Formula & Space group & System & Theory & Computed energy gap [eV] & experiment \\
\hline
MgMnRhPt & F-43m & - & HSEsol & 0.00 & - \\
Ti2Co4AlCu & P4/mmm & pressure: 10 GPa & HSE06 hybrid DFT & 0.00 & - \\
Li2O & Pnma & at 16 GPa & DD-RSH-CAM & 11.20 & Li2O (Fm-3m) at ambient pressure: band gap 8.0 eV (single crystal) \\
NiAu2 & Cmcm & - & WC & 0.00 & - \\
InS & Pnnm & strained +1.5% in shear between [010] and [001] & DD-r2SCANH & 2.34 & unstrained InS (orthorhombic, Pnnm): band gap 1.9 eV \\
Tl2CdPbS4 & I-42m & - & WC & 0.49 & - \\
NbWMoSe6 & Cm & pressure: 2 GPa & mBEEF & 0.00 & - \\
CrNiF6 & R-3 & - & r2SCAN0 & 3.69 & - \\